When substitutional carbon on the silicon site (site 7 of 10) in SnGe3Si10 [R3m, #160] (1/30 substitution) is calculated with HSE06, the substitution energy is 1.9 eV.
We ran r2SCAN on the (100) Cu2ZnO3 surface [Pmmn, #59] (5.9-Å-thick slab) and found that its calculated bandgap is 0.0 eV.
We ran AM05 on substitutional rhenium on the tungsten site (site 1 of 2) in monoclinic tungsten trioxide [P2_1/c, #14] (1/8 substitution) (remark: doubtful: it includes the strain energy of another functional's geometry) and found that its substitution energy is 2.2 eV.
When the (010) surface of MgHg2SSe2 [Cmc21] (10.9 Å film) is calculated with HLE16, the IP is 7.2 eV.
When a freestanding sheet of NpO2F2 (neptunyl fluoride) [R-3m, #166] (3 monolayers) is calculated with MS0, the net magnetic moment μ is 0.2 μB per atom.
We ran BLYP on Ti3MoRu2 [P4/mmm] (remark: doubtful: it includes the strain energy of another functional's geometry) and found that its ΔEf is -0.5 eV atom⁻¹.
When WPd8 [I4/mmm, #139] is calculated with EAM (force field), the Hill shear modulus is 39.07 GPa, the VRH-averaged elastic modulus E is 108.7 GPa, the elastic constant C11 is 246.9 GPa, the elastic constant C12 is 109.1 GPa, the elastic constant C13 is 150.6 GPa and the elastic constant C33 is 188.2 GPa.
When the (110) TiV2Mo surface [Fm-3m, #225] (6.5-Å-thick slab) is calculated with r2SCAN+SOC (remark: doubtful: it includes the strain energy of another functional's geometry), the surface formation energy is 2.5 J m⁻².
We ran PBEsol+U on substitutional copper on the silicon site in FeSi-type ruthenium monosilicide (1/16 substitution) and found that its calculated ε(lowest unoccupied) − ε(highest occupied) is 0.000 eV.
We ran WC on substitutional gallium on the tin site in ordered Sn0.1Si0.9 [I-4, #82] (1/4 substitution) (remark: doubtful: it includes the strain energy of another functional's geometry) and found that its substitution energy is 0.1 eV.
We ran BEEF-vdW on La2Ni2GeP [Amm2] and found that its DOS near EF (about ±0.4 eV) is 0.683 states/eV per atom.
We ran EAM (force field) on Zr6AuAg [I4/mmm, #139] and found that its bulk modulus B0 is 101 GPa.
When As substituting for C (site 2 of 7) in Sn2Si6C7Ge [Cm] (1 in 14) is calculated with r2SCAN, the DOS near EF (about ±0.4 eV) is 0.104 states/eV per atom.
When the (110) Ta2NbWC4 surface [P4mm, #99] (11.1-Å-thick slab) is calculated with PBEsol, the WF is 3.9 eV.
We ran LDA on the (110) Sc3Co2Pd surface [P4/mmm, #123] (8.9-Å-thick slab) (remark: doubtful: it includes the strain energy of another functional's geometry) and found that its surface formation energy is 1.9 J m⁻².
When a neutral strontium-on-magnesium antisite in SrMg2In9 [P4/mmm, #123] (24 atoms/cell) is calculated with LDA, the DOS near EF (about ±0.4 eV) is 0.457 states/eV per atom.
When the (010) MgHg2Te3 surface [Cc, #9] (13.7-Å-thick slab) is calculated with PET-OMat-S+D3(BJ) (machine-learned potential), the surface formation energy is 0.4 J m⁻².
We ran HSE06 on S substituting for P in Mg2Sn2PAs3 [C2] (1 in 4) and found that its calculated largest energy gap near the Fermi level is 1.108 eV and its calculated ε(lowest unoccupied) − ε(highest occupied) is 0.000 eV.
We ran LDA on substitutional silver on the nickel site (next to 6 Al and 7 Ni) in Ni5Al3 [Cmmm, #65] (1/20 substitution) and found that its DOS near EF (about ±0.4 eV) is 0.465 states/eV per atom.
We ran PBEsol on the (110) L10 TaIr surface (4.0-Å-thick slab) and found that its surface formation energy is 3.2 J m⁻².
When the (101) Rb2OsO4 surface [I-42m, #121] (5.1-Å-thick slab) is calculated with HSE06, the surface formation energy is 0.1 J m⁻².
We ran optB88-vdW on substitutional arsenic on the selenium site (site 2 of 2) in LaLuCu2O2Se2 [P4mm, #99] (1/8 substitution) and found that its calculated largest energy gap near the Fermi level is 0.891 eV and its calculated ε(lowest unoccupied) − ε(highest occupied) is 0.000 eV.
When substitutional tungsten on the aluminum site in AlSb (aluminum antimonide) (1/27 substitution) is calculated with LDA (remark: doubtful), the total magnetic moment per cell is 0.239 μB and the largest single-site spin moment (m_max) is 0.171 μB.
We ran r2SCAN on Ni substituting for Al in MnAl [Pm-3m] (1 in 16) and found that its DOS near EF (about ±0.4 eV) is 0.631 states/eV per atom, its spin polarization around the Fermi energy is -22.63 %, its total magnetic moment per cell is 46.67 μB and its largest single-site spin moment (m_max) is 3.018 μB.